Computed values

When Ta dopant at the fcc-Cu Σ19[1-10](331) STGB (substitutional solute on the Cu sublattice at the boundary plane, 1.11 nm²/solute) is calculated with r²SCAN (remark: this method missed its lab check), the segregation energy ΔE_seg from a bulk Cu substitutional site (negative if bound) is -0.31 eV.